Computed values

gallium dangling bond back-bonded to three nitrogen atoms near the interface of Al$_2$O$_3$ with the (0001) surface of Al$_{0.25}$Ga$_{0.75}$N, 0.9 Å into the Al0.25Ga0.75N from interface 1, the Ga face, (0001), of Al0.25Ga0.75N against Al2O3, total charge +1, reaction: Ga-H + H on an anion → bare Ga + H2 | HISS (remark: one path at one site in one model; not checked against measurements) | energy of the reaction's starting state measured from an isolated uncharged dangling bond, H$_2$ in vacuum and a hole at the Al$_{0.25}$Ga$_{0.75}$N valence-band top -3.14 eV | E$_{saddle}$ w.r.t. isolated dangling bond (q = 0) + H$_2$(g) + hole at the Al$_{0.25}$Ga$_{0.75}$N VB edge -2.95 eV | energy of the reaction end point, taking the isolated charge-neutral dangling bond plus H$_2$(g) plus a hole at the Al$_{0.25}$Ga$_{0.75}$N VBM as zero -3.23 eV
near-interface N dangling bond back-bonded to two Ga and one Al for SiO$_2$ on polar Al$_{0.25}$Ga$_{0.75}$N faces, 0.8 Å into the Al0.25Ga0.75N from interface 2, the N face, (000-1), of Al0.25Ga0.75N against SiO2, total charge +1, reaction: N-H + H on an anion → bare N + H2 | r2SCAN (remark: one path at one site in one model; not checked against measurements) | energy of the reaction's starting state measured from an isolated uncharged dangling bond, H$_2$ in vacuum and a hole at the Al$_{0.25}$Ga$_{0.75}$N valence-band top -4.55 eV
near-interface N dangling bond back-bonded to two Ga and one Al for Si$_3$N$_4$ on polar Al$_{0.25}$Ga$_{0.75}$N faces, 1.0 Å into the Al0.25Ga0.75N from interface 2, the N face, (000-1), of Al0.25Ga0.75N against Si3N4, total charge +1, reaction: N-H + H on an anion → bare N + H2 | HISS (remark: one path at one site in one model; the bonds that change differ from those named; the H2 is bound to the site; the path dips below its start; a lower spin state wasn't relaxed; not checked against measurements) | energy of the reaction's starting state measured from an isolated uncharged dangling bond, H$_2$ in vacuum and a hole at the Al$_{0.25}$Ga$_{0.75}$N valence-band top -6.01 eV